Computed values

- the reaction Mo(N(CH3)2)4* → Mo(N(CH3)2)3* + N(CH3)2* on Si-terminated tetragonal MoSi2(112) precovered with 4.8 CH3 per nm², 1.65 nm² cell: rev-vdW-DF2 (remark: the surface itself rearranges; the layer rearranges into a higher form than its reference, and a lower one may exist; DFT didn't follow the whole path) Mo-N distance in the transition state (breaking bond) 3.14 Å, magnitude of the transition state's imaginary frequency (rigid slab) 106 cm-1, net Bader charge on the adsorbate in the transition state -0.10 e, zero-point correction to the forward barrier 0.07 eV